Pb2ScBiO6 (lead scandium bismuth oxide) (space group R-3) (+1.5% strain applied along the [0001] axis) was studied in mBJ, where its average electron effective mass equals 0.56 m_e.
LaYAl2O6 (lanthanum yttrium aluminum oxide) (space group Imm2) (under 3 GPa pressure) was studied in r2SCAN meta-GGA, where its average electron effective mass equals 0.75 m_e.
Cu2ZnCdGa2S6 (space group P1) ((001) in-plane biaxial strain of -2.4%) was studied in r2SCAN meta-GGA, where its average electron effective mass equals 0.17 m_e.
Within DFT (PBEsol), CaLu2O4 (calcium lutetium oxide) (space group Fd-3m) is found to have an average electron effective mass of 0.39 m_e.
KAlBiH (potassium aluminum bismuth hydride) (space group P3m1) was studied in HSE06 hybrid DFT, where its average electron effective mass equals 0.08 m_e.
Within DFT (PBEsol), InAl3P2SbAs (space group Cm) is found to have an average electron effective mass of 0.14 m_e.
Within r2SCAN meta-GGA, Zn2CdHg4STe6 (space group Cm) (remark: doubtful: the gap is so narrow that the bands may be inverted) is found to have an average electron effective mass of 0.03 m_e.
C6H8B2O4 (space group P-1) ((010) in-plane biaxial strain of -1.2%) was studied in r2SCAN+D3(BJ), where its average electron effective mass equals 1.36 m_e.
Al2Te2ClBr (space group Cm) was studied in rVV10, where its average electron effective mass equals 0.33 m_e.
Sc2CF2 (space group R-3m) was studied in TASK, where its average electron effective mass equals 0.75 m_e.
Cs2SiH6 (space group Fm-3m) (-2% uniaxial strain along [001]) was studied in MS2, where its average electron effective mass equals 0.45 m_e.
Lu2CCl2 (space group P-3m1) (on the lattice of Sc2CCl2) was studied in HSE06+D3(BJ), where its average electron effective mass equals 0.34 m_e.
GeSiO4 (space group Fdd2) (-1.5% uniaxial strain along [001]) was studied in DFT (PBEsol), where its average electron effective mass equals 0.50 m_e.
Within TASK, CSe2 (carbon diselenide) (space group Pnma) (remark: doubtful) is found to have an average electron effective mass of 1.71 m_e.
Mo3WTe8 (molybdenum tungsten telluride) (space group Imm2) ((010) in-plane biaxial strain of -0.75%) was studied in r2SCAN+rVV10 (remark: doubtful), where its average electron effective mass equals 0.48 m_e.
Within DFT-LDA, Mg2GeO4 (magnesium orthogermanate) (space group I-42d) is found to have an average electron effective mass of 0.35 m_e.
Ba2ZnS3 (barium zinc sulfide) (space group Pnma) ((001) in-plane biaxial strain of -0.8%) was studied in HSE06 hybrid DFT, where its average electron effective mass equals 0.54 m_e.
Nb2O5 (niobia) (space group P-1) (under 12 GPa pressure) was studied in AK13 (remark: doubtful), where its average electron effective mass equals 1.48 m_e. In experiments on Nb2O5 (α), the electron mass is 4 m_e (oxygen-deficient, n-type, Seebeck effect).
Within mBJ, Ag2SiSe3 (space group Cc) is found to have an average electron effective mass of 0.26 m_e.
Within HISS, C2H7N3O2 (space group P-1) (under 3 GPa pressure) is found to have an average electron effective mass of 2.69 m_e.
Within r2SCAN+D4, C2H4S2 (space group Pna21) (+1.5% shear strain between [010] and [100]) (remark: doubtful: the cell may not be fully relaxed) is found to have an average electron effective mass of 2.44 m_e.
Within r2SCAN-L, Sc2In3Al2N7 (scandium indium aluminum nitride) (space group I4mm) (remark: doubtful: the gap is so narrow that the bands may be inverted) is found to have an average electron effective mass of 0.31 m_e.
NaAg3HfS4 (sodium silver hafnium sulfide) (space group Ima2) was studied in r2SCAN meta-GGA, where its average electron effective mass equals 0.46 m_e.
ilmenite-type ZnGeO3 (space group R-3) was studied in DFT (PBEsol), where its average electron effective mass equals 0.23 m_e.